First-principles data

Calculations on monoclinic Ba2BiSbO6 with LDA (remark: doubtful: it includes the strain energy of another functional's geometry) yield a mixing energy relative to BaBiO3 and BaSbO3 in the P-1 structure of -107.8 meV/atom.